DFT results

An O atom (neighbours Ga at 1.83 Å (which has 4 O), In at 2.10 Å (3 O), In at 2.23 Å (6 O); 4.22 Å from the defect) at an O vacancy holding one H (charge 0; as H on metal; the missing O was bonded to 2 In and 1 Zn; nearest metals Zn at 1.9 Å, In at 2.2 Å, In at 2.2 Å, In at 3.2 Å and Zn at 3.2 Å) in InGaZnO4 in a low-density amorphous state at 5.53 g/cm³ was studied in r2SCAN (remark: a learned potential made the glass; it may ionize in a larger cell; this form is never the stable one in HSE06), where its local s spin magnetization inside the PAW sphere equals 0.009 electrons and its p spin population ρ_p inside the atom's PAW sphere equals 0.057 electrons.